First-principles data

Be2VN3 [Cc]
functional: an optimally tuned hybrid
theoretical band gap Eg: 2.68 eV

lithium vanadium disulfide [R-3m]
functional: HSE06
theoretical band gap Eg: 1.53 eV

ordered Hf0.5Ti0.5O2 [I41/amd]
functional: r2SCAN
theoretical band gap Eg: 4.09 eV
expt.: Hf0.5Ti0.5O2 (orthorhombic, Pbcn): optical gap 3.42 eV (film, as deposited, indirect allowed transition, XPS Hf:Ti 0.48:0.52, optical absorption)

AlGeTaO6 [P42nm]
functional: HSE06
theoretical band gap Eg: 3.79 eV